{"formula": "Cr3Sr4O10", "sg": "Cmce", "xc": "r²SCAN+U", "calculated Eg^dir [eV]": 0.50}
{"formula": "AlInCu2S4", "sg": "I-4", "xc": "GW (G0W0@r²SCAN)", "calculated Eg^dir [eV]": 2.06, "calculated fundamental gap including spin–orbit effects [eV]": 2.04, "calculated spin-orbit-corrected direct band-gap energy [eV]": 2.04}